DFT results

Task: estimate the r2SCAN ΔSCF on r2SCAN+rVV10 geometries result for a Br atom (in Br2Hf; bonded to Hf) of the adsorbed product of the step O-H* + O-HfBr3* → (O)2HfBr2* + HBr (earlier: HfBr4 binds at O-H and loses Br as HBr) on OH-terminated m-HfO2(-111) (terminal OH: 2.3 nm⁻², bridging OH: 2.3 nm⁻²) (θ = 0.76 nm⁻²) (remark: not checked against measurements; the product may have lower forms).
Answer: core-level Br 3d5/2 binding-energy shift (relative to Br bonded to Hf in gaseous HfBr4) -2.30 eV, initial-state part of the Br 3d5/2 shift (relative to Br bonded to Hf in gaseous HfBr4) -1.49 eV and final-state (screening) part of the Br 3d5/2 shift (relative to Br bonded to Hf in gaseous HfBr4) -0.81 eV